DFT results

According to PBE, monoclinic NaAgCo$_2$O$_4$ (C2/m) (remark: doubtful) has an average electron effective mass of 0.73 mₑ.

At the WC level, a two-dimensional crystal of ZrSnS$_2$TeSe (remark: doubtful: it includes the strain energy of another functional's geometry) shows a heat of formation of -0.79 eV/atom.